Na on Ti's site in amorphous Ti38B25N37, mean over sites / r²SCAN (remark: not checked against measurements; a learned potential made the glass; some hops don't start from their lowest state; only 1 site gave a value; sites were chosen for an easy hop of the host's atom) / binding energy of the solute–V_Ti pair at neighbouring sites (positive = bound): 0.08 eV / jump barrier into an adjacent titanium vacancy: 0.14 eV / vacancy-hop activation energy relative to Ti self-diffusion (migration barrier difference minus binding energy): -1.52 eV
La_Ti in a-TiSi, averaged over sites / RPBE on r²SCAN geometries (remark: not checked against measurements; a learned potential made the glass; some hops differ from the host atom's; sites were chosen for an easy hop of the host's atom) / binding energy of the solute–V_Ti pair at neighbouring sites (positive = bound): 0.85 eV